Calculated properties

With HSE06, we obtain for Cs2AgYF6 in Fm-3m a calculated bandgap of 5.37 eV.

In the lab, BaS (Fm-3m) shows a band gap of 3.81 eV (NaCl type, single crystal, 2 K, indirect, X conduction band to Γ valence band). With HSEsol, we obtain for rock salt BaS in Fm-3m, #225 a calculated bandgap of 2.96 eV.